Crystal  Symmetry  Method  Result
In2Sn3S7  P21/m  r²SCAN  Bader volume averaged over In sites 15.2 Å³; Bader volume averaged over Sn sites 20.7 Å³; Bader volume averaged over S sites 26.6 Å³
Ca2RhPtP2  Pmc21  r²SCAN  real part of the dielectric function at 633 nm 6.0; imaginary part of the dielectric function at 633 nm 14
La2PtAu  Pmc21  r²SCAN  volume per atom 26.4 Å³ per atom
Pd2CuAl3  P4/mmm  r²SCAN  CIELAB lightness L* 76; a* value -1; colour coordinate b* -3; metric chroma C*ab 3